Computed values

Be2CoBr6 (C2/c, no. 15) / r²SCAN+U+rVV10 shifted to the HSE06 gap / n_b(589 nm) 1.87 / n (λ = 589 nm, E at 40° to c) 1.87 / n(589 nm) at 16° from the a axis 1.89
TlBiI4 (C2/c) / r²SCAN+rVV10 / ΔE_hull 38 meV/atom / cohesion energy 2.34 eV atom⁻¹ / crystal density 5.77 g/cm³ / formation energy with SOC -0.472 eV atom⁻¹
Y3Mg2RhIr2Sn (Amm2, no. 38) / r²SCAN / NN Rh–Sn separation 2.67 angstrom / NN Mg–Rh separation 2.72 angstrom / NN Mg–Ir separation 2.81 angstrom / NN Y–Ir separation 2.97 angstrom / NN Y–Rh separation 2.98 angstrom
LiCuF4 (C2/m, no. 12) / r²SCAN / m_h* (4° from c) 1.5 m₀ / hole effective mass along the b axis 12 m₀ / hole effective mass at 4 degrees from the direction perpendicular to the bc plane 34 m₀
K3Sm3HfS8 (R-3m, no. 166) / r²SCAN+rVV10 / in-plane (ab) hole effective mass 0.62 m₀ / effective hole mass along the crystallographic c axis 7.7 m₀
CrCo5Pt6 (Immm, no. 71) / r²SCAN / atomic volume 13.6 A^3/atom
Ti2P (I4/mmm) / r²SCAN / D(E_F) 0.55 per eV per atom
Bi2MgMnO6 (P2_1/c, no. 14) / r²SCAN+U / magnitude of m_s(Mn) with SOC 2.59 Bohr magnetons
BaCeAcN3 (P2_1/m, no. 11) / r²SCAN / enthalpy of formation -1.26 eV atom⁻¹
AgTiVO5 (C2/c, no. 15) / HSE / theoretical band gap 2.78 eV
TiNi15Sb4 (P4/mmm, no. 123) / r²SCAN / enthalpy of formation -0.16 eV atom⁻¹
CsScVF6 (Imma, no. 74) / HSE / theoretical smallest direct gap 2.83 eV
RbLaHg2Br8 (P-1, no. 2) / r²SCAN+rVV10 / enthalpy of formation -1.30 eV atom⁻¹
Y2Zr3Rh2 (C2/m) / r²SCAN / energy width ΔE of the hyperbolic window 0.00 eV / absorptive part ε_2 of the interband dielectric function averaged from 800 to 2500 nm 44
TaVMn2Fe2Ge2 (P-4m2, no. 115) / r²SCAN / magnitude of m_s(Ta) with SOC 0.46 Bohr magnetons / magnitude of m_s(V) with SOC 1.70 Bohr magnetons / magnitude of m_s(Mn) with SOC 3.13 Bohr magnetons / magnitude of m_s(Fe) with SOC 2.54 Bohr magnetons / total m_s (with SOC) 8.37 μB per formula unit
MgCoCm2O6 (P2_1/c, no. 14) / r²SCAN+U shifted to the HSE06 gap / refractive index in the long-wavelength limit 2.39 / high-frequency dielectric constant 5.70 / real refractive index (589 nm) 2.57 / long-wavelength birefringence 0.036 / birefringence at 589 nm 0.067 / photon energy at which the direct absorption coefficient reaches 1 μm⁻¹ 2.67 eV